First-principles data

compound	symmetry	system	method	volume per atom [Å³ per atom]
BSe	R3̄m	biaxially strained by +1.6% in the (0001) plane	rev-vdW-DF2	16.7
Cd₂Mg₃S₂Te₃	R3m	-	GGA-PBEsol	29.4